Calculated properties

| crystal | space group | method | bulk modulus [GPa] |
|---|---|---|---|
| FeCo2NiN (iron cobalt nickel nitride) | P4/mmm | HSE06 | 182 |